Calculations on Cd1 Cu2 Se4 Si1 in I4̄2m with LC-ωPBE yield a bulk modulus of 75 GPa. With SevenNet-0 (machine-learned potential), we obtain for As3 Ga1 In3 Sb1 in Cm a bulk modulus of 42 GPa. With LDA, we obtain for Ag1 Cu1 Ge1 S4 Zn1 in I4̄ a bulk modulus of 85 GPa. With HSE06, we obtain for Hf1 Ru3 Zr2 in P4/mmm a bulk modulus of 203 GPa. With MACE-MPA-0 (machine-learned potential), we obtain for O6 Pb1 Pd1 Pt2 in Cmmm a bulk modulus of 155 GPa. With PET-MAD-S 1.6 (machine-learned potential), we obtain for F4 H2 K1 Tl1 in I422 a bulk modulus of 32 GPa. Calculations on B4 Ga1 P4 Sb1 in Imm2 with PET-OMAD-S (machine-learned potential) yield a bulk modulus of 129 GPa. Calculations on C1 Ge1 Sc2 in P6₃/mmc with PBEsol yield a bulk modulus of 109 GPa. With PET-OMAD-S (machine-learned potential), we obtain for Ba1 Cd1 Pb1 in P6₃/mmc (remark: doubtful: it relaxed to a cell whose proportions differ from the given one's by over 8%) a bulk modulus of 26 GPa. With PBEsol, we obtain for Ba1 Cu1 Sn1 in P6̄m2 a bulk modulus of 45 GPa. Calculations on Bi1 Ca2 P2 Pb2 Sb1 Sr2 in Cm with PBEsol yield a bulk modulus of 34 GPa. Calculations on As1 Cd2 I1 in I4̄2d with PET-OMAD-S (machine-learned potential) yield a bulk modulus of 32 GPa.